Computed values

When Lu on Hf's site next to Sc on Hf's site in monoclinic HfO2 (P21/c) (charge -1, spin 1/2, about C1 symmetry, nucleus: Sc with 7 O at 2.06 to 2.25 Å, part of the defect, 2.1 Å from the atom with the most spin) is calculated with DD-PBE0 on HSE06 geometries (remark: not checked against measurements; this charge is never the stable one; the sign means little, as η is near 1), the quadrupole coupling eQVzz/h of ⁴⁵Sc is -5.40 MHz.
We ran DD-PBE0 on HSE06 geometries on the Sc-Ga pair (Sc<sub>Hf</sub>–Ga<sub>Hf</sub>) in ordered Hf<sub>0.5</sub>Zr<sub>0.5</sub>O<sub>2</sub> (Pc, #7) (polar orthorhombic phase, Hf and Zr in alternate (001) planes, charge -1, spin 1/2, about C1 symmetry, nucleus: Sc with 7 O at 2.05 to 2.41 Å, part of the defect, 2.41 Å from the atom with the most spin) (remark: not checked against measurements; this charge is never the stable one; the sign means little, as η is near 1) and found that its quadrupole coupling eQVzz/h of ⁴⁵Sc is 15.4 MHz.
We ran DD-PBE0 on HSE06 geometries on O on N's site next to Sc on Al's site in wurtzite AlN (P63mc) (charge 0, spin 1/2, about C1 symmetry, nucleus: Sc with 3 N at 2.02 to 2.13 Å and 1 O at 2.14 Å, part of the defect and with the most spin) (remark: not checked against measurements) and found that its quadrupole coupling eQVzz/h of ⁴⁵Sc is 23.0 MHz.
When F on C's site next to Sc on Si's site in 4H-SiC (P63mc) (4H polytype, charge +1, spin 1/2, on the hexagonal site of C and the quasi-cubic site of Si, about Cs symmetry, nucleus: Sc with 4 C at 2.08 to 2.94 Å and 1 F at 2.12 Å, part of the defect, 3.0 Å from the atom with the most spin) is calculated with PBEsol on HSE06 geometries (remark: not checked against measurements), the quadrupole coupling eQVzz/h of ⁴⁵Sc is -15.8 MHz.
When Sc replacing Al in alpha-aluminum(III) oxide (charge -1, spin 1/2, about C1 symmetry, nucleus: Sc with 6 O at 2.04 to 2.19 Å, part of the defect and with the most spin) is calculated with DD-PBE0 on HSE06 geometries (remark: not checked against measurements), the quadrupole coupling eQVzz/h of ⁴⁵Sc is 10.3 MHz.
We ran hybrid DFT (HSE06) on the Sc-Ge pair (Sc<sub>Zr</sub>–Ge<sub>Zr</sub>) in m-zirconium(IV) oxide (charge 0, spin 1/2, about C1 symmetry, nucleus: Sc with 6 O at 2.05 to 2.28 Å, part of the defect, 2.85 Å from the atom with the most spin) (remark: not checked against measurements; a lower, rearranged state exists) and found that its quadrupole coupling eQVzz/h of ⁴⁵Sc is -31.4 MHz and its field-gradient asymmetry η is 0.45.